Calculated properties

## m-hafnia, substitutional Mo impurity at the Hf site (Mo(Hf)), charge +1, spin 1/2, about C1 symmetry, nucleus: Hf with 7 O at 2.04 to 2.23 Å, 3.41 Å from the atom with the most spin
HSE06 results
remark: hardly checked against measurements for such a metal; the isotropic part lacks core polarization
isotropic hyperfine coupling constant of ¹⁷⁷Hf: 23.5 MHz
dipolar ¹⁷⁷Hf hyperfine coupling constant T (A∥ = a_iso + 2T): 1.14 MHz